{"formula": "sapphire (aluminum oxide)", "case": "silicon replacing aluminum, q = -1, defect density 1×10²⁰ cm⁻³, without phonon-carrier scattering, orientational average", "xc": "HSE06 (partly with r2SCAN force constants) + T-matrix and Boltzmann transport", "remark": "the same calculation in r2SCAN missed its lab check on dopants that give free carriers; the defect's scattering is probably a little low", "lattice thermal conductivity at 300 K (with only the defect's force-constant change) [W/(m K)]": 27.1}
{"formula": "Si (silicon)", "case": "copper at a substitutional site, defect charge -1, carrier-phonon scattering not included", "xc": "HSE06 (partly with r2SCAN force constants) + T-matrix and Boltzmann transport", "remark": "the same calculation in r2SCAN missed its lab check on dopants that give free carriers; rough, as its electronic state depends on the k-points; the force constants are rough", "lattice thermal conductivity at 300 K (1e17 defects/cm³) [W/(m K)]": 172, "lattice thermal conductivity at 300 K (1e18 defects/cm³) [W/(m K)]": 160, "lattice thermal conductivity at 300 K (1e19 defects/cm³) [W/(m K)]": 118, "lattice thermal conductivity at 300 K (1e20 defects/cm³) [W/(m K)]": 52.8}
{"formula": "4H-silicon carbide", "sg": "P6₃mc", "case": "germanium replacing silicon, 4H phase, 1×10²⁰ cm⁻³ neutral defects on Si h sites", "xc": "PBEsol (partly with r2SCAN force constants) + T-matrix and Boltzmann transport", "remark": "the same calculation in r2SCAN missed its lab check", "lattice thermal conductivity at 300 K (perpendicular to c) [W/(m K)]": 221, "lattice thermal conductivity at 300 K (along c) [W/(m K)]": 196}
{"formula": "zinc-blende InP", "sg": "F-43m", "case": "Ca on In's site, charge -1, no free-carrier scattering, 1e20 defects/cm³", "xc": "HSE06 (partly with r2SCAN force constants) + T-matrix and Boltzmann transport", "remark": "the same calculation in r2SCAN missed its lab check on dopants that give free carriers", "lattice thermal conductivity at 300 K (with only the defect's mass change) [W/(m K)]": 41.9}
{"formula": "monoclinic hafnia", "case": "arsenic replacing oxygen, O site with CN = 3, As off-center, q = -1, defect conc. 1E20/cm3, excl. free-carrier scattering, direction-averaged", "xc": "HSE06 (partly with r2SCAN force constants) + T-matrix and Boltzmann transport", "remark": "the same calculation in r2SCAN missed its lab check on dopants that give free carriers; the host's anharmonic force constants fit less well than usual", "lattice thermal conductivity at 300 K (with only the defect's mass change) [W/(m K)]": 12.5}
{"formula": "GaN (gallium(III) nitride)", "case": "interstitial copper, q = +1, defect density 1×10²⁰ cm⁻³, without phonon-carrier scattering, orientational average", "xc": "r2SCAN + T-matrix and Boltzmann transport", "remark": "this method missed its lab check on dopants that give free carriers; the defect's scattering is probably a little low", "lattice thermal conductivity at 300 K (free paths limited by boundaries to 20 nm) [W/(m K)]": 15.4, "lattice thermal conductivity at 300 K (free paths limited by boundaries to 100 nm) [W/(m K)]": 32.2, "lattice thermal conductivity at 300 K (free paths limited by boundaries to 1000 nm) [W/(m K)]": 59.4}
{"formula": "ZnInGaO₄ (indium gallium zinc oxide)", "sg": "R3m", "case": "sodium replacing zinc, ordered structure, -1 charge state, defect concentration 1×10²⁰ cm⁻³, electron-phonon scattering neglected", "xc": "r2SCAN + T-matrix and Boltzmann transport", "remark": "this method missed its lab check on dopants that give free carriers; the defect's scattering is probably a little low; the change in the bonds probably reaches beyond the atoms calculated; the real, disordered material conducts heat much less well", "lattice thermal conductivity at 300 K (perpendicular to c) [W/(m K)]": 24.9, "lattice thermal conductivity at 300 K (along c) [W/(m K)]": 18.7}
{"formula": "wurtzite beryllia", "case": "germanium replacing beryllium, q = +2, defect density 1×10²⁰ cm⁻³, without phonon-carrier scattering, orientational average", "xc": "r2SCAN + T-matrix and Boltzmann transport", "remark": "this method missed its lab check on dopants that give free carriers", "lattice thermal conductivity at 300 K (with only the defect's mass change) [W/(m K)]": 190}
{"formula": "zinc-blende boron arsenide", "case": "silicon replacing arsenic, 1E20 defects/cc, defect charge -1, free-carrier scattering off", "xc": "HSE06 (partly with r2SCAN force constants) + T-matrix and Boltzmann transport", "remark": "the same calculation in r2SCAN missed its lab check on dopants that give free carriers", "lattice thermal conductivity at 300 K (with only the defect's mass change) [W/(m K)]": 274, "lattice thermal conductivity at 300 K (with only the defect's force-constant change) [W/(m K)]": 930}
{"formula": "GaP (gallium(III) phosphide)", "case": "interstitial hydrogen, 1E20 defects/cc, defect charge -1, free-carrier scattering off", "xc": "HSE06 (partly with r2SCAN force constants) + T-matrix and Boltzmann transport", "remark": "the same calculation in r2SCAN missed its lab check on dopants that give free carriers; the defect's scattering is probably a little low; may not be converged in the phonon mesh", "lattice thermal conductivity at 300 K (free paths limited by boundaries to 20 nm) [W/(m K)]": 6.50, "lattice thermal conductivity at 300 K (free paths limited by boundaries to 100 nm) [W/(m K)]": 13.5, "lattice thermal conductivity at 300 K (free paths limited by boundaries to 1000 nm) [W/(m K)]": 24.2}
{"formula": "AlN (aluminum nitride)", "case": "nickel replacing aluminum, neutral charge state, spin moment 3 μ_B, defect density 1×10²⁰ cm⁻³", "xc": "PBEsol (partly with r2SCAN force constants) + T-matrix and Boltzmann transport", "remark": "the same calculation in r2SCAN missed its lab check; leaves out scattering by the defect's spin or reorientation", "lattice thermal conductivity at 300 K (perpendicular to c) [W/(m K)]": 164, "lattice thermal conductivity at 300 K (along c) [W/(m K)]": 160}
{"formula": "β-gallium(III) oxide", "case": "nitrogen replacing oxygen, threefold-coordinated O site with two tetrahedral Ga neighbors, -1 charge state, free-carrier scattering neglected, defect concentration 1×10²⁰ cm⁻³, directionally averaged", "xc": "r2SCAN + T-matrix and Boltzmann transport", "remark": "this method missed its lab check on dopants that give free carriers", "lattice thermal conductivity at 300 K (with only the defect's mass change) [W/(m K)]": 18.7}
{"formula": "BN (boron nitride)", "sg": "F4̄3m", "case": "antimony replacing boron, q = +1, 1 unpaired spin, defect density 1e20 cm⁻³, without phonon-carrier scattering", "xc": "PBEsol (partly with r2SCAN force constants) + T-matrix and Boltzmann transport", "remark": "the same calculation in r2SCAN missed its lab check on dopants that give free carriers; leaves out scattering by the defect's spin or reorientation; from a small supercell, whose images affect the defect strongly", "lattice thermal conductivity at 300 K (with only the defect's mass change) [W/(m K)]": 335}
{"formula": "zinc-blende boron phosphide", "sg": "F4̄3m", "case": "fluorine replacing phosphorus, charge state 0, optimized geometry with off-center F", "xc": "HSE06 (partly with r2SCAN force constants) + T-matrix and Boltzmann transport", "remark": "the same calculation in r2SCAN missed its lab check; from a small supercell, whose images affect the defect strongly", "lattice thermal conductivity at 300 K (1e17 defects/cm³) [W/(m K)]": 529, "lattice thermal conductivity at 300 K (1e18 defects/cm³) [W/(m K)]": 492, "lattice thermal conductivity at 300 K (1e19 defects/cm³) [W/(m K)]": 347, "lattice thermal conductivity at 300 K (1e20 defects/cm³) [W/(m K)]": 142, "lattice thermal conductivity at 300 K (1e21 defects/cm³) [W/(m K)]": 47.7}
{"formula": "beta-Si3N4", "sg": "P63/m", "case": "interstitial Al, charge +3, no free-carrier scattering, 1e20 defects/cm³, averaged over directions", "xc": "r2SCAN + T-matrix and Boltzmann transport", "remark": "this method missed its lab check on dopants that give free carriers; the defect's scattering is probably a little low; this method makes the pure crystal's conductivity far too high", "lattice thermal conductivity at 300 K (free paths limited by boundaries to 20 nm) [W/(m K)]": 20.0, "lattice thermal conductivity at 300 K (free paths limited by boundaries to 100 nm) [W/(m K)]": 42.4, "lattice thermal conductivity at 300 K (free paths limited by boundaries to 1000 nm) [W/(m K)]": 75.9}
{"formula": "rutile stannic oxide", "sg": "P4₂/mnm", "case": "carbon replacing tin, neutral, off-site C, vacancy–interstitial-like, defect concentration 1×10²⁰ cm⁻³, directionally averaged", "xc": "HSE06 (partly with r2SCAN force constants) + T-matrix and Boltzmann transport", "remark": "the same calculation in r2SCAN missed its lab check", "lattice thermal conductivity at 300 K (with only the defect's mass change) [W/(m K)]": 40.6, "lattice thermal conductivity at 300 K (with only the defect's force-constant change) [W/(m K)]": 23.2}
{"formula": "bixbyite indium(III) oxide", "sg": "Ia3̄", "case": "titanium replacing indium, In site with C2 symmetry, charge state +1, free-carrier scattering neglected, defect concentration 1 × 10²⁰ cm⁻³", "xc": "HSE06 (partly with r2SCAN force constants) + T-matrix and Boltzmann transport", "remark": "the same calculation in r2SCAN missed its lab check on dopants that give free carriers; the defect's scattering is probably a little low", "lattice thermal conductivity at 300 K (free paths limited by boundaries to 20 nm) [W/(m K)]": 3.58, "lattice thermal conductivity at 300 K (free paths limited by boundaries to 100 nm) [W/(m K)]": 5.86, "lattice thermal conductivity at 300 K (free paths limited by boundaries to 1000 nm) [W/(m K)]": 9.72}
{"formula": "cubic diamond (carbon)", "case": "silicon at a substitutional site, neutral charge state", "xc": "PBEsol (partly with r2SCAN force constants) + T-matrix and Boltzmann transport", "remark": "the same calculation in r2SCAN missed its lab check", "lattice thermal conductivity at 300 K (1e17 defects/cm³) [W/(m K)]": 2300, "lattice thermal conductivity at 300 K (1e18 defects/cm³) [W/(m K)]": 2220, "lattice thermal conductivity at 300 K (1e19 defects/cm³) [W/(m K)]": 1750, "lattice thermal conductivity at 300 K (1e20 defects/cm³) [W/(m K)]": 923, "lattice thermal conductivity at 300 K (1e21 defects/cm³) [W/(m K)]": 383}
{"formula": "MgO (magnesia)", "case": "beryllium replacing magnesium, charge state 0, optimized geometry with off-center Be, 1E20 defects/cc", "xc": "r2SCAN + T-matrix and Boltzmann transport", "remark": "this method missed its lab check", "lattice thermal conductivity at 300 K (with only the defect's mass change) [W/(m K)]": 51.3, "lattice thermal conductivity at 300 K (with only the defect's force-constant change) [W/(m K)]": 43.6}
{"formula": "zinc-blende GaAs", "sg": "F-43m", "case": "Cu on Ga's site, charge -2, no free-carrier scattering", "xc": "HSE06 (partly with r2SCAN force constants) + T-matrix and Boltzmann transport", "remark": "the same calculation in r2SCAN missed its lab check on dopants that give free carriers; the defect's scattering is probably a little low; the change in the bonds probably reaches beyond the atoms calculated", "lattice thermal conductivity at 300 K (1e17 defects/cm³) [W/(m K)]": 46.2, "lattice thermal conductivity at 300 K (1e18 defects/cm³) [W/(m K)]": 46.0, "lattice thermal conductivity at 300 K (1e19 defects/cm³) [W/(m K)]": 44.5, "lattice thermal conductivity at 300 K (1e20 defects/cm³) [W/(m K)]": 35.8, "lattice thermal conductivity at 300 K (1e21 defects/cm³) [W/(m K)]": 19.5}
{"formula": "zinc-blende GaSb", "sg": "F-43m", "xc": "r2SCAN + Boltzmann transport (3- and 4-phonon scattering)", "remark": "only informally compared with measurements", "lattice thermal conductivity at 300 K (isotopically pure) [W/(m K)]": 37.2}